{"formula": "La2NCl2F", "sg": "Ibam", "xc": "DFT-r2SCAN", "mean La Bader volume [Å^3]": 20.0, "mean N Bader volume [Å^3]": 14.2, "mean Cl Bader volume [Å^3]": 27.7, "mean F Bader volume [Å^3]": 12.7}
{"formula": "Pd8Si2S", "sg": "C2/m", "xc": "DFT-r2SCAN", "mean Pd Bader volume [Å^3]": 15.8, "mean Si Bader volume [Å^3]": 9.7, "mean S Bader volume [Å^3]": 15.2}
{"formula": "CsLi2TlCl6", "sg": "Cm", "xc": "r²SCAN+rVV10 shifted to the HSE06 gap", "lowest photon energy with direct absorption coefficient α_dir ≥ 1 μm⁻¹ [eV]": 3.49, "calculated absorption edge offset above E_g [eV]": 0.20, "lowest photon energy with direct absorption coefficient α_dir ≥ 10 μm⁻¹ [eV]": 3.75, "optical absorption coefficient for vertical transitions at a wavelength of 589 nm [per μm]": 0.00, "maximum theoretical PV efficiency for a 0.5-micrometer-thick absorber (direct absorption only) [%]": 1.3}
{"formula": "Sc8C3NS4", "sg": "R-3m", "xc": "DFT-r2SCAN", "orbital-resolved DOS at E_F for Sc 3d (eV⁻¹ per Sc atom)": 0.25, "orbital-resolved DOS at E_F for C 2p (eV⁻¹ per C atom)": 0.039, "orbital-resolved DOS at E_F for N 2p (eV⁻¹ per N atom)": 0.021, "orbital-resolved DOS at E_F for S 3p (eV⁻¹ per S atom)": 0.029}